DFT results

| formula | space group | functional | result |
|---|---|---|---|
| marcasite-type RuTe2 | - | DFT-r2SCAN | ruthenium 4d occupation number per atom 7.5; centre of gravity of the occupied Ru 4d states with respect to the top of the valence band -2.32 eV; tellurium 5s occupation number per atom 1.8; centre of gravity of the occupied Te 5s states with respect to the top of the valence band -12.02 eV; tellurium 5p occupation number per atom 4.0; centre of gravity of the occupied Te 5p states with respect to the top of the valence band -3.90 eV |
| MnPd7As2 | I4/mmm | DFT-r2SCAN | arsenic 4p occupation number per atom 3.5; E_F-referenced center of mass of the occupied As 4p partial DOS -5.02 eV |